A Ge substitutional on Y in bixbyite Y2O3 (on Y bonded to 6 O at 2.28 Å on average, magnetization 1 μB per cell at charge 0 and 0 μB per cell at charge -1) was studied in hybrid DFT (HSE06) (remark: one charge is never the lowest (negative U); such values missed their lab check), where its energy released on relaxing charge state 0 from the equilibrium geometry of charge state -1 to its own equals 1.40 eV and its energy released on relaxing charge state -1 from the equilibrium geometry of charge state 0 to its own equals 1.61 eV.
Within DFT (r2SCAN), a N substitutional on O in rhombohedral perovskite LaAlO3 (spin magnetic moments of 1 and 0 μB in charge states 0 and -1, respectively) (remark: such values missed their lab check) is found to have an energy released on relaxing charge state 0 from the equilibrium geometry of charge state -1 to its own of 0.90 eV, a Huang–Rhys S of the final charge state 0 after a vertical transition at the geometry of charge state -1 of 24, an effective vibrational energy ħΩ of the charge 0 state along the 0/-1 configuration coordinate of 30 meV, an energy released on relaxing charge state -1 from the equilibrium geometry of charge state 0 to its own of 1.00 eV, a Huang–Rhys S of the final charge state -1 after a vertical transition at the geometry of charge state 0 of 25 and an effective vibrational energy ħΩ of the charge -1 state along the 0/-1 configuration coordinate of 31 meV.
Within HISS, an Al substitutional on C in 4H-SiC (P63mc) (hexagonal C site, spin moment 2 μB in charge state +1 and 1 μB in charge state 0) (remark: the same atoms are lower as another defect; the spin is unsure; such values missed their lab check) is found to have an energy released on relaxing charge state +1 from the equilibrium geometry of charge state 0 to its own of 0.42 eV, a Huang–Rhys S of the final charge state +1 after a vertical transition at the geometry of charge state 0 of 6.3, an effective vibrational energy ħΩ of the charge +1 state along the +1/0 configuration coordinate of 59 meV, an energy released on relaxing charge state 0 from the equilibrium geometry of charge state +1 to its own of 0.43 eV, a Huang–Rhys S of the final charge state 0 after a vertical transition at the geometry of charge state +1 of 6.2 and an effective vibrational energy ħΩ of the charge 0 state along the +1/0 configuration coordinate of 63 meV.
Substitutional Au in diamond cubic Si (Fd-3m) was studied in r2SCAN with HSE06 band edges (remark: unreliable, as a larger cell changes the relaxation energy greatly), where its lattice relaxation energy for electron capture by the +1 charge state equals 0.13 eV.
Within DFT (r2SCAN), a Ge substitutional on Si complexed with a C substitutional on Si in α-quartz SiO2 (P3221) (spin magnetic moments of 1 and 0 μB in charge states -1 and -2, respectively) (remark: one charge is never the lowest (negative U); the same atoms are lower as another defect; such values missed their lab check) is found to have an energy released on relaxing charge state -1 from the equilibrium geometry of charge state -2 to its own of 1.72 eV, a Huang–Rhys S of the final charge state -1 after a vertical transition at the geometry of charge state -2 of 54, an effective vibrational energy ħΩ of the charge -1 state along the -1/-2 configuration coordinate of 27 meV, an energy released on relaxing charge state -2 from the equilibrium geometry of charge state -1 to its own of 1.80 eV, a Huang–Rhys S of the final charge state -2 after a vertical transition at the geometry of charge state -1 of 59 and an effective vibrational energy ħΩ of the charge -2 state along the -1/-2 configuration coordinate of 26 meV.
Ca on Hf's site next to a vacancy of O in monoclinic HfO2 (P21/c) (on the O site with 3 Hf neighbours at a mean 2.08 Å, net spin 1 μB at charge +1 and 0 μB at charge 0) was studied in HISS (remark: one charge is never the lowest (negative U); from an extrapolated curve; such values missed their lab check), where its energy released on relaxing charge state +1 from the equilibrium geometry of charge state 0 to its own equals 1.44 eV and its Huang–Rhys S of the final charge state +1 after a vertical transition at the geometry of charge state 0 equals 42.
A N monovacancy complexed with an As substitutional on N in wurtzite GaN (P63mc) (net spin moment: 0 μB for charge +3, 1 μB for charge +2, metastable defect configuration for charge +2) was studied in hybrid DFT (HSE06) (remark: one charge is never the lowest (negative U); such values missed their lab check), where its energy released on relaxing charge state +3 from the equilibrium geometry of charge state +2 to its own equals 0.81 eV, its Huang–Rhys S of the final charge state +3 after a vertical transition at the geometry of charge state +2 equals 38, its effective vibrational energy ħΩ of the charge +3 state along the +3/+2 configuration coordinate equals 18 meV, its energy released on relaxing charge state +2 from the equilibrium geometry of charge state +3 to its own equals 0.92 eV, its Huang–Rhys S of the final charge state +2 after a vertical transition at the geometry of charge state +3 equals 41 and its effective vibrational energy ħΩ of the charge +2 state along the +3/+2 configuration coordinate equals 20 meV.
A W substitutional on Al in α-Al2O3 (spin magnetic moments of 1 and 0 μB in charge states -2 and -3, respectively) was studied in DFT (r2SCAN) (remark: one charge is never the lowest (negative U); a lower state was found; such values missed their lab check), where its energy released on relaxing charge state -2 from the equilibrium geometry of charge state -3 to its own equals 1.68 eV and its energy released on relaxing charge state -3 from the equilibrium geometry of charge state -2 to its own equals 1.54 eV.